First-principles data

Compound & Space group & Case & Functional & Remark & Result \\
\hline
HfO2 (hafnium(IV) oxide) & Pca2_1 & Mg at the Hf position complexed with the H interstitial, charge 0, spin 1/2, about C1 symmetry, nucleus: O with 1 Mg at 2.10 Å and 2 Hf at 2.24 to 2.27 Å, with the most spin & r²SCAN on HSE06 geometries & this charge is never the stable one; the electron may be partly the host's own; in a test radical the isotropic part was over 25% off the all-electron value & isotropic ¹⁷O hyperfine coupling a -93.2 MHz; axial ¹⁷O hyperfine coupling b (A∥ = a + 2b) -116 MHz \\
sapphire (aluminum(III) oxide) & - & N at the O position complexed with the Cu interstitial, charge +1, spin 1/2, about C1 symmetry, nucleus: O with 4 Al at 1.89 to 2.12 Å and 1 Cu at 2.04 Å, 2.04 Å from the atom with the most spin & DD-PBE0 on HSE06 geometries & - & isotropic ¹⁷O hyperfine coupling a -15.7 MHz; axial ¹⁷O hyperfine coupling b (A∥ = a + 2b) -6.55 MHz; quadrupole coupling eQVzz/h of ¹⁷O 2.32 MHz; net spin on the atom (in its Voronoi cell) 0.029 electrons \\
α-quartz silicon(IV) oxide & - & Mg at the Si position complexed with S at the O position, charge +1, spin 1/2, about C1 symmetry, nucleus: O with 1 Si at 1.59 Å and 1 Mg at 1.86 Å, 2.53 Å from the atom with the most spin & HSE06 & this charge is never the stable one & isotropic ¹⁷O hyperfine coupling a -47.0 MHz; axial ¹⁷O hyperfine coupling b (A∥ = a + 2b) -19.8 MHz; quadrupole coupling eQVzz/h of ¹⁷O 2.55 MHz; field-gradient asymmetry η 0.62; net spin on the atom (in its Voronoi cell) 0.120 electrons; net s spin on the atom (in its PAW sphere) 0.006 electrons \\
monoclinic ZrO2 & P21/c & Y on Zr's site, charge 0, spin 1/2, about C1 symmetry, nucleus: O with 3 Zr at 2.05 to 2.17 Å, 2.77 Å from the atom with the most spin & HSE06 & a lower, rearranged state exists & isotropic ¹⁷O hyperfine coupling a -9.90 MHz; axial ¹⁷O hyperfine coupling b (A∥ = a + 2b) -9.79 MHz; quadrupole coupling eQVzz/h of ¹⁷O -1.35 MHz; field-gradient asymmetry η 0.72; net spin on the atom (in its Voronoi cell) 0.056 electrons; net s spin on the atom (in its PAW sphere) 0.002 electrons \\
ordered Hf0.5Zr0.5O2 & Pc & Ti at the Hf position complexed with the H interstitial, polar orthorhombic phase, Hf and Zr in alternate (001) planes, charge 0, spin 1/2, about C1 symmetry, nucleus: O with 1 Ti at 2.08 Å, 2 Zr at 2.13 to 2.24 Å and 1 Hf at 2.21 Å, 2.08 Å from the atom with the most spin & r²SCAN on HSE06 geometries & in a test radical the isotropic part was over 25% off the all-electron value & isotropic ¹⁷O hyperfine coupling a 0.74 MHz; axial ¹⁷O hyperfine coupling b (A∥ = a + 2b) -2.44 MHz \\
β-gallium sesquioxide & - & Al at the Ga position complexed with Mg at the Ga position, charge 0, spin 1/2, on the Ga site with 6 O at a mean 2.00 Å and the Ga site with 6 O at a mean 2.00 Å, about C1 symmetry, nucleus: O with 2 Ga at 1.86 Å and 1 Al at 1.88 Å, 2.65 Å from the atom with the most spin & DD-PBE0 on HSE06 geometries & - & isotropic ¹⁷O hyperfine coupling a -9.30 MHz; axial ¹⁷O hyperfine coupling b (A∥ = a + 2b) -8.33 MHz; quadrupole coupling eQVzz/h of ¹⁷O 5.91 MHz; net spin on the atom (in its Voronoi cell) 0.045 electrons \\
zircon (ZrSiO4) & - & La at the Zr position complexed with N at the O position, charge 0, spin 1, about Cs symmetry, nucleus: O with 1 Si at 1.58 Å, 1 Zr at 2.15 Å and 1 La at 2.47 Å, 2.67 Å from the atom with the most spin & HSE06 & the ground state is unsure & isotropic ¹⁷O hyperfine coupling a -0.76 MHz; axial ¹⁷O hyperfine coupling b (A∥ = a + 2b) -1.79 MHz; quadrupole coupling eQVzz/h of ¹⁷O -3.40 MHz; field-gradient asymmetry η 0.14; net spin on the atom (in its Voronoi cell) 0.030 electrons; net p spin on the atom (in its PAW sphere) 0.027 electrons \\
tetragonal strontium titanium trioxide & I4/mcm & Os at the Ti position, charge +1, spin 3/2, about C1 symmetry, nucleus: O with 1 Os at 1.95 Å, 1 Ti at 1.98 Å and 2 Sr at 2.70 Å, 1.95 Å from the atom with the most spin, mean of 2 alike & r²SCAN on HSE06 geometries & some of the distortion may be the host's own; in a test radical the isotropic part was over 25% off the all-electron value & isotropic ¹⁷O hyperfine coupling a -4.47 MHz; axial ¹⁷O hyperfine coupling b (A∥ = a + 2b) 2.99 MHz \\
rock-salt magnesium monoxide & - & F at the O position complexed with Sc at the Mg position, charge 0, spin 1, about Cs symmetry, nucleus: O with 6 Mg at 2.06 to 2.14 Å, 3.62 Å from the atom with the most spin & r²SCAN on HSE06 geometries & the ground state is unsure; in a test radical the isotropic part was over 25% off the all-electron value & isotropic ¹⁷O hyperfine coupling a -47.6 MHz; axial ¹⁷O hyperfine coupling b (A∥ = a + 2b) -2.91 MHz \\
hexagonal lanthanum sesquioxide & - & Ni at the La position, charge 0, spin 3/2, about C3v symmetry, nucleus: O with 1 Ni at 1.86 Å and 3 La at 2.53 to 2.59 Å, 1.86 Å from the atom with the most spin, mean of 3 alike & DD-PBE0 on HSE06 geometries & - & isotropic ¹⁷O hyperfine coupling a -15.4 MHz; axial ¹⁷O hyperfine coupling b (A∥ = a + 2b) 5.93 MHz; quadrupole coupling eQVzz/h of ¹⁷O -3.71 MHz; net spin on the atom (in its Voronoi cell) 0.242 electrons \\